First-principles data

ZnCo3Sc4 in P4/mmm, In_{Zn} defect, sublattice concentration 1/4; r2SCAN; unit cell dimension a: 3.184 angstrom; unit cell dimension c: 13.08 angstrom; average bond length at the dopant site (14 nearest neighbors): 3.085 angstrom; ΔV_atom/V_atom: 1.649 %
pyrite IrO2, N_{O} defect, sublattice concentration 1/16; r2SCAN; unit cell dimension a: 4.900 angstrom; average bond length at the dopant site (3 nearest neighbors): 1.950 angstrom; ΔV_atom/V_atom: -0.138 %